zinc-blende silicon carbide, silver on the silicon site, neutral, 3 unpaired electrons
functional: HSE06 (partly with r²SCAN force constants) + T-matrix and Boltzmann transport
remark: the same calculation in r2SCAN missed its lab check; leaves out scattering by the defect's spin or reorientation; may not be converged in the phonon mesh; rough, as it's largely extrapolated to long waves; from a small supercell, whose images affect the defect strongly
κ_lat(300 K) at a defect concentration of 1×10²¹ cm⁻³: 66.1 W/(m K)